Formula & Symmetry & System & Method & Remark & Result \\
\hline
hexagonal Li3P & P63/mmc & +3% biaxial strain in the (0001) plane, other dimensions held & CHGNet 0.3.0 (machine-learned potential) & without LO-TO splitting & highest phonon wavenumber at q = 0 (without LO–TO splitting) 456 1/cm \\
B3N2Sb & P-6m2, hexagonal & - & rev-vdW-DF2 & - & atomic volume 14.3 A^3/atom \\
Ga3InSe3S & P3m1, trigonal & pressure: 3 GPa & PBE+D3(BJ) & - & atomic volume 22.9 A^3/atom \\
Sc3InAl2N6 & Cm & -1.5% biaxial strain in the (001) plane & DFT-PBE & - & effective mass of electrons 0.48 m0 \\
ZrSi5N8 & I-4, tetragonal & - & GFN1-xTB (tight binding) & - & Hill-averaged shear modulus GH 59.32 GPa; Hill Young's modulus EH 161.5 GPa; elastic stiffness coefficient c11 249.4 GPa; elastic stiffness coefficient c12 183.9 GPa; elastic stiffness coefficient c13 160.9 GPa \\
WLaMgKO6 & F-43m, cubic & - & DFT-PBE & - & effective mass of electrons 1.20 m0 \\
AlB2P2Sb & P3m1 & on the lattice of AlB2P2As & MACE-MPA-0 (machine-learned potential) & - & B0 175 GPa \\
Al4ZnMgO8 & F-43m, cubic & pressure: 20 GPa & SCAN & - & effective mass of electrons 0.40 m0 \\
Co4FeDy & P-6m2, hexagonal & +0.5% isotropic strain within the (0001) plane & DFT-PBEsol & - & magnetization M 2.12 μB per atom \\
Al2YbInO6 & P-3m1, trigonal & pressure: 10 GPa & CHGNet 0.3.0+D3(BJ) (machine-learned potential) & - & atomic volume 10.6 A^3/atom \\
Zr2Sn3O10 & Cmmm & - & DFT-PBE & - & hole effective mass (harmonic mean over directions) 1.819 m0; Hill-averaged shear modulus GH 87.13 GPa; Hill Young's modulus EH 225.2 GPa \\
SnZrPb2O6 & R3m, rhombohedral & - & PBEsol+U & doubtful & hole effective mass (harmonic mean over directions) 0.969 m0 \\